Computed values

With HSE06 on r2SCAN geometries, we obtain for a Zn atom (bonded to 5 O at 1.94 to 2.29 Å) in amorphous In-Ga-Zn oxide (In:Ga:Zn = 3:1:2) (defect-free, quenched sample 7) (remark: such values missed their lab check; a learned potential made the glass) a nuclear quadrupole coupling constant C_Q of ⁶⁷Zn of 15.5 MHz.
With r²SCAN, we obtain for a Zn atom (bonded to 4 O; 2.94 Å from the defect) at interstitial H (charge +1; as a hydroxyl; nearest metals Ga at 2.3 Å, Zn at 2.3 Å, Ga at 2.4 Å, Ga at 2.6 Å and Zn at 2.8 Å) in Ga-Zn-O in the amorphous phase (Ga:Zn at. ratio 1:1) (remark: such values missed their lab check; a learned potential made the glass) a nuclear quadrupole coupling constant C_Q of ⁶⁷Zn of 27.2 MHz and an electric field gradient asymmetry parameter of 0.78.
Calculations on a Zn atom (bonded to 4 O; 3.01 Å from the defect) at an O vacancy holding two H (charge 0; as two H on metals; the missing O was bonded to 3 In and 1 Zn; nearest metals Zn at 1.9 Å, In at 2.2 Å, In at 2.2 Å, In at 2.3 Å and Zn at 3.0 Å) in non-crystalline InGaZnO<sub>4</sub> with LAK on r2SCAN geometries (remark: such values missed their lab check; a learned potential made the glass) yield a nuclear quadrupole coupling constant C_Q of ⁶⁷Zn of -14.3 MHz.
Calculations on a Zn atom (bonded to 5 O; to 4 O without the defect; 2.57 Å from the defect) at interstitial H (charge +1; as a hydroxyl; nearest metals Zn at 2.4 Å, Zn at 2.5 Å, Zn at 2.6 Å, Zn at 2.6 Å and Zn at 2.7 Å) in amorphous In-Zn oxide (In:Zn = 1:5) with LAK on r2SCAN geometries (remark: such values missed their lab check; a learned potential made the glass; includes a lasting rearrangement of the glass) yield a nuclear quadrupole coupling constant C_Q of ⁶⁷Zn of -13.1 MHz.